Calculated properties

- methyl-terminated OSG (SiCOH) with Me/Si = 1.0 (Si22C22O33H66 cell), reaction Si-CH3 + H2 → Si-H + CH4 of one molecule with one Si-CH3 bond, at a typical Si–C linkage of 1.84 Å, target Si bonded to 3 O and 1 C, leaving C to 3 H and 1 Si, with Si–C–X angles of 110°, 111° and 113°: transition-state theory on r2SCAN+rVV10 (remark: not checked against measurements; the glass is a bond-switching model; other bonds change too; may be several orders of magnitude too high; no tunnelling or back reaction) log10 of the first-order rate constant in s⁻¹ at 25 °C for a molecule adjacent to the bond -40.6, log10 of the reaction rate per bond in s⁻¹ at 25 °C, in equilibrium with the gas at 1 bar -46.2
- reaction CHClI2⁺(g, rearranged) → CHClI⁺(g) + I(g): ωB97M-V//ωB97X-D3(BJ) (remark: not checked against measurements) 0 K dissociation energy 0.62 eV
- atomic Si on the Al/Ni-terminated NiAl(110) surface, 1.4 Si atoms/nm², most stable site: rev-vdW-DF2 lowest of three vibrational eigenfrequencies with only the Si atom free to move 145 cm-1, vibrational wavenumber of Si in the frozen host (intermediate mode of three) 192 cm-1, ν_max(Si) (highest of 3 modes, fixed host) 272 cm-1
- native cobalt oxide, modelled as wurtzite CoO(0001) with 5.7 bridging OH/nm², reaction O-H* + MoO2Cl2 → O-MoO2Cl* + HCl, 1.40 nm² surface unit cell: HSE06-D3(BJ)//r2SCAN+rVV10 (remark: not checked against measurements) energy of the separated products relative to the separated reactants, with surface annealing -1.61 eV
- 180° domain wall on the (31-40) plane in wurtzite GaP, IDB* inversion domain boundary, kinks every 3½ unit cells, wall step by motion of these kinks: HSE06 on r2SCAN+rVV10 geometries (remark: not checked against measurements; small changes of the gap are unreliable) theoretical band-gap energy (of a single domain, on the supercell's k-mesh) 2.13 eV, theoretical band-gap energy (with the walls, on the supercell's k-mesh) 2.15 eV, ΔE_VBM relative to a single domain -0.03 eV, conduction band minimum relative to that of a single domain -0.01 eV
- amorphous In2O3 containing one interstitial O2 molecule, at the edge of a void, where it stays an S = 1 O2 molecule at net charge 0, neither O attached to a metal, electron chemical potential at the CBM, O2 gas reservoir: DFT-r2SCAN (remark: a learned potential made the glass; not checked against measurements, and a related check on crystals missed; without dispersion; one site in one model) energy required to form the defect in charge state 0 0.60 eV, energy required to form the defect in charge state -1 1.12 eV
- (2×1)-reconstructed Ge(100) surface with each dimer atom capped by a single H, etch step (*Ge)GeH3 + H(g) → *Ge• + GeH4(g) (H• breaking the last Ge-Ge back bond; once the site has reacted with 2 H2), 1.28 nm² supercell: rev-vdW-DF2//r2SCAN+rVV10 (remark: not checked against measurements; may include the relief of strain in an etched pit) ΔE_rxn with reactants and products at infinite separation -1.58 eV, reaction energy from separated reactants to adsorbed products -1.85 eV, desorption energy E_des of the volatile product 0.27 eV
- F at the asymmetric 31° grain boundary (-5 -3 4)/(-3 2 1) in θ-CuAl2, lowest-energy solute arrangement identified, 3.63 per nm²: LAK + Landauer transport (remark: the same calculation in r2SCAN missed its lab check on pure metals' clean boundaries; the solute changed the boundary's structure; may depend on the cell's size; may not be converged) solute contribution to the specific grain boundary resistance 0.337 fΩ m², ASR (area-specific resistance) 1.37 fΩ m², mean electron reflectance with the (-5 -3 4) grain as the incident side 56.7 %, mean electron reflectance with the (-3 2 1) grain as the incident side 55.3 %, area-normalised Landauer conductance, G/A 0.4086 ×10¹⁵ S/m²
- gadolinium-doped wurtzite GaN (16.7% of cation sites), (0001) growth plane, 0% biaxial strain, one quasi-random Ga40Gd8N48 simulation cell, free of domain walls: DFT-PBEsol (remark: not checked against measurements) 33 component of the piezoelectric stress tensor e 1.20 C/m2, 31 component of the piezoelectric stress tensor e -0.54 C/m2, 15 component of the piezoelectric stress tensor e -0.33 C/m2, effective thin-film piezoelectric coefficient e31,f -1.02 C/m2
- surface reaction Sc(CH3)I2_ads → ScI2_ads + CH3_ads at the Al/Sc-terminated (111) surface of Al3Sc: optB88-vdW//rev-vdW-DF2 (remark: this method puts whole depositions too far uphill) reaction energy with each species adsorbed separately 0.22 eV
- wurtzite-structure AlN containing 16.7 at.% zinc and 16.7 at.% silicon relative to total cations, (0001) film, +1% epitaxial strain, one Al32Zn8Si8N48 SQS supercell: DFT-r2SCAN (remark: not checked against measurements) lattice parameter a 3.134 Å, cell length c 4.978 Å
- a 2-atom Ta cluster on bare RuO2(110), lowest form found, including any reaction with the surface: DFT-PBEsol (remark: the same calculation in r2SCAN+rVV10 missed its lab check; it reacts with the surface, and a lower structure may well be missing; the slab's magnetism may be an artefact) Eb = [n E_adatom/slab − E_cluster/slab − (n − 1) E_slab]/n -0.18 eV, energy per atom relative to the bulk metal -2.84 eV, energy released per atom on forming the adsorbed cluster from free gas-phase atoms (positive if exothermic) 11.77 eV
- a-Si3N4 slab terminated by NH2 (4.3 nm⁻²) and NH (4.3 nm⁻²), reaction C7H5O2* + H* → PhCOOH at a full inhibitor layer of benzoic acid (bound by PhCOOH + NH2* → C7H5O2* + NH3; 4.3 per nm²), 1.16 nm² surface unit cell: r2SCAN+rVV10 (remark: one patch of a glass that a learned potential made; the saddle may be that of another motion; the slab has a lower form) dTS(H–O) of the bond formed in the reaction 0.97 Å, dTS(N–H) of the bond cleaved in the reaction 2.41 Å, dTS(O–Si) of the bond cleaved in the reaction 3.39 Å, lower bound on the saddle-point imaginary frequency 65 cm-1, ZPE correction to Ea -0.03 eV
- wurtzite Ga0.75Sc0.25N with Lu on 16.7% of the cation sites, stress-free, one quasi-random Ga28Sc12Lu8N48 cell, single domain: DFT-r2SCAN (remark: not checked against measurements) C11 258 GPa, C12 136 GPa, C13 122 GPa, C33 189 GPa, C44 76 GPa
- gaseous NbO(OH)⁻, anion of: hydroxooxoniobium: ωB97M-V//ωB97X-D3(BJ) (remark: a ground state's spin is unsure) spin degeneracy of the electronic ground state 4
- Zn2SnO4 [P4122], Er on Zn's site, on the 4c site with 4 O neighbours at a mean 1.99 Å: DFT-HSE06 r_min(Er–O), charge state q = +1 2.10 Å, off-centre displacement of the Er atom at charge +1 0.01 Å
- gas-phase silylation RuCp2 + SiH4 → Ru(SiH3)Cp + CpH: PW6B95-D3(BJ)//ωB97X-D3(BJ) (remark: not checked against measurements) H(products) − H(reactants) at 298 K 331.6 kJ mol⁻¹
- amorphous SiO2 with 4.1 OH/nm², tricarbonyl(trimethylenemethane)ruthenium adsorbed on a full inhibitor layer of acetic acid (bound by AcOH + OH* → C2H3O2* + H2O; 3.4 per nm²), 1.45 nm² surface unit cell: HSE06-D3(BJ)//r2SCAN+rVV10 (remark: not checked against measurements; one patch of a glass that a learned potential made; the slab has a lower form) adsorption energy for molecular (undissociated) adsorption, negative if favorable -0.64 eV
- gas-phase reaction MoO2Br2 + Si(OH)(OSiH3)3 → MoO(OSi(OSiH3)3)(OH)Br2, second reactant: a molecular model of a lone silanol; surface modeled: silica: transition-state theory with Eckart tunneling on PW6B95-D3(BJ)//ωB97X-D3(BJ) (remark: not checked against measurements) log10 of the bimolecular rate constant in cm³/(molecule·s) at 100 °C (high-pressure limit) -24.5, log10 of the bimolecular rate constant in cm³/(molecule·s) at 200 °C (high-pressure limit) -23.2, log10 of the bimolecular rate constant in cm³/(molecule·s) at 300 °C (high-pressure limit) -22.2, log10 of the bimolecular rate constant in cm³/(molecule·s) at 400 °C (high-pressure limit) -21.5
- clean (110) facet of W, reaction SiMe2(C2H4CF3)(NMe2) → SiMe2(C2H4CF3)* + NMe2* (SiMe2(C2H4CF3)(NMe2) = (dimethylamino)dimethyl(3,3,3-trifluoropropyl)silane), 1.13 nm² surface unit cell: RPBE//r2SCAN+rVV10 (remark: r2SCAN+rVV10 missed its lab check on barriers; a lower path may exist; crowded by its periodic images) Ea from the adsorbed state 1.12 eV, TS energy relative to separated reactants 1.85 eV
- solid C8H12O8Si (SMILES CC(=O)O[Si](OC(C)=O)(OC(C)=O)OC(C)=O), crystalline molecular solid, P-421c symmetry, primitive-cell Z = 2: rev-vdW-DF2 (remark: this method missed its lab check on differences between like compounds) zero-point contribution to ΔH_sub -5.5 kJ mol⁻¹
- dissociation of Ti(CH3C(CH2)CH3)F3* into TiF3* and CH3C(CH2)CH3* on Al-terminated γ-TiAl(110): harmonic transition-state theory on rev-vdW-DF2 (remark: this method missed its lab check on barriers) base-10 logarithm of the forward reaction rate constant in s⁻¹ at 200 °C 4.4, base-10 logarithm of the forward reaction rate constant in s⁻¹ at 300 °C 5.8, base-10 logarithm of the forward reaction rate constant in s⁻¹ at 400 °C 6.7, base-10 logarithm of the per-site reverse rate constant in s⁻¹ at 300 °C and unit coverages 6.7
- a 2-atom Ru cluster on monolayer MoSe2, lowest flat-lying form: r2SCAN+rVV10 (remark: the flat form isn't level) r_min(Ru-Ru) within the cluster 2.32 Å, shortest bond length to surface Se 2.33 Å, overall charge state of the cluster from Bader charge analysis 0.39 e, cluster net spin magnetic moment from Hirshfeld analysis 3.5 μ_B, E_adh, frozen free-cluster reference (positive = bound) 2.69 eV
- gas-phase dissociative electron attachment e⁻ + SiMe3(NEt2) → SiMe3⁻ + NEt2: r2SCAN-D4//ωB97X-D3(BJ) (remark: not checked against measurements) thermochemical threshold at 0 K 2.97 eV